At the r2SCAN level, Ba₂Sr₃Sn₄ in P2₁/c, monoclinic shows an average Bader volume per Ba atom of 33.1 Å3, an average Bader volume per Sr atom of 23.0 Å3 and an average Bader volume per Sn atom of 53.0 Å3.

According to r2SCAN, Ag₂Au₉In in P4/mmm, tetragonal has an average Bader volume per Ag atom of 15.2 Å3, an average Bader volume per Au atom of 18.6 Å3 and an average Bader volume per In atom of 15.2 Å3.

According to r2SCAN, HfPd₇As₂ in I4/mmm, tetragonal has an average Bader volume per Hf atom of 12.6 Å3, an average Bader volume per Pd atom of 17.3 Å3 and an average Bader volume per As atom of 15.2 Å3.

According to r2SCAN, Fe₃Ni in Immm, orthorhombic has an average Bader volume per Fe atom of 11.3 Å3 and an average Bader volume per Ni atom of 12.3 Å3.

At the r2SCAN level, Ba2PtAu in P21/m shows an average Bader volume per Ba atom of 28.3 Å3, an average Bader volume per Pt atom of 35.1 Å3 and an average Bader volume per Au atom of 34.2 Å3.

According to r2SCAN, InNb₂S₄ in Imm2, orthorhombic has an average Bader volume per In atom of 28.2 Å3, an average Bader volume per Nb atom of 13.0 Å3 and an average Bader volume per S atom of 24.2 Å3.

At the r²SCAN+U+rVV10 level, TlCrBr₄ in C2/c, monoclinic shows an average Bader volume per Tl atom of 35.4 Å3, an average Bader volume per Cr atom of 10.2 Å3 and an average Bader volume per Br atom of 33.2 Å3.

At the r2SCAN level, MgZrRhAl in F-43m shows an average Bader volume per Mg atom of 5.6 Å3, an average Bader volume per Zr atom of 15.5 Å3, an average Bader volume per Rh atom of 29.7 Å3 and an average Bader volume per Al atom of 15.6 Å3.